{"formula": "InGa2V3C3Ge3", "case": "2D sheet", "xc": "r2SCAN", "calculated electronic band gap [eV]": 0.00}
{"formula": "Zr2Co2Sn", "sg": "P4/mbm, No. 127", "case": "(100)-oriented surface, 14.2 Å thick layer", "xc": "LDA", "work function [eV]": 3.77}
{"formula": "2H-WS2", "sg": "P63/mmc, No. 194", "case": "selenium dopant on a sulfur site (Se_S), substitution level 1/16", "xc": "r2SCAN+D3(BJ)", "substitution energy E_sub [eV]": 0.59}
{"formula": "Mg2ZnNiO4", "sg": "Cmmm, No. 65", "xc": "PBEsol+U", "remark": "not the ground state", "magnetization M [μB/atom]": 0.25}